Calculated properties

Compound & Case & Theory & Remark & Result \\
\hline
MgZnO2 (Pmc21) with Nb on 12.5% of the Mg sites (2.6×10²¹ cm⁻³) & ordered alloy, periodic array of neutral dopants, at the undoped r2SCAN lattice, no spin-orbit coupling & LAK on r2SCAN geometries & the same calculation in HSE06 missed its lab check & rigid-band blue shift of the absorption edge of the undoped host at the same electron density 1.577 eV; optical mass for the same number of electrons added to the frozen bands of the undoped host 0.596 mₑ; unscreened intraband plasma energy ħω_p of the dopant-free host with the Fermi level rigidly shifted to the same electron density 2.47 eV \\
splitting of Pt(CH3)(CO)2* into co-products Pt(CO)2* and CH3* on the (111) face of platinum & - & optB88-vdW//rev-vdW-DF2 & this method puts whole depositions too far uphill; a ligand is bound by another atom than usual & ΔE_rxn (species adsorbed separately) -0.22 eV \\
intermediate of the gas-phase oxidative addition Rh(MeCp) + SiHCl3 → RhH(SiCl3)(MeCp) & 2S + 1 = 3, old and new bonds coexisting & ωB97X-D3(BJ) & - & relative entropy at 298 K and 1 bar (vs. separated reactants) -172.3 J/(mol K); Hirshfeld partial charge summed over the first reactant's atoms 0.25 e; excess of spin-up over spin-down electrons on the first reactant's atoms 1.85 \\
zircon (ZrSiO4) & defect pair of the O vacancy and substitutional N on the O site (V(O)–N(O)), charge +2, spin 1/2, about Cs symmetry, nucleus: Zr with 6 O at 2.05 to 2.33 Å and 1 N at 2.23 Å, 2.23 Å from the atom with the most spin & DFT-HSE06 & the isotropic part is numerically unsure by about 3 MHz; the isotropic part lacks core polarization & smallest-magnitude principal value of the ⁹¹Zr hyperfine tensor 13.2 MHz; ⁹¹Zr hyperfine interaction tensor eigenvalue of second-largest magnitude 14.4 MHz; zirconium-91 principal hyperfine coupling (largest in magnitude) 17.1 MHz \\
amorphous indium-zinc oxide (2:1 In:Zn) & Zn atom (bonded to 4 O; 3.85 Å from the defect) at interstitial H (charge -1; as H on metal; nearest metals Zn at 1.7 Å, In at 1.9 Å, Zn at 2.8 Å, Zn at 3.0 Å and Zn at 3.4 Å) & DFT-r2SCAN & such values missed their lab check; a learned potential made the glass; usually not the lowest form at this charge; includes a lasting rearrangement of the glass & ⁶⁷Zn quadrupole coupling constant (C_Q) 25.9 MHz; quadrupolar asymmetry 0.88 \\
the gas-phase reaction HfCl3(OPh) → HfCl3 + OPh & - & a collision-limit estimate on CCSD(T)//PBE0-D3(BJ) & not checked against measurements & log10 of the upper limit to the high-pressure-limit rate constant (s⁻¹) at 200 °C -30.7; log10 of the upper limit to the high-pressure-limit rate constant (s⁻¹) at 300 °C -22.0; log10 of the upper limit to the high-pressure-limit rate constant (s⁻¹) at 400 °C -15.9 \\
HfO2:Sn (Pca2₁, Sn on 6.25% of cation sites) & (001) film with ε_xx = ε_yy = 0% in the film plane, one quasirandom Hf30Sn2O64 supercell, monodomain, index 1 for the long axis, index 3 for the polarization direction relative to fluorite & DFT-r2SCAN & not checked against measurements & elastic stiffness C11 337 GPa; elastic stiffness C22 408 GPa; elastic stiffness C33 399 GPa; elastic stiffness C23 126 GPa; elastic stiffness C13 86 GPa; elastic stiffness C12 128 GPa \\
MoS2 & molybdenum recoil atom, 2H polytype, 6 S bonds, 150-atom cell, 0 K, lattice relaxed with r2SCAN+rVV10, recoil direction [-1 0.52 0.48 0.11], 36° from a bond, straight path passing 0.9 Å from the Mo atom 3.0 Å ahead & r2SCAN molecular dynamics & not checked against measurements & total formation energy of the relaxed defects left by a recoil of 35.7 eV 8.67 eV \\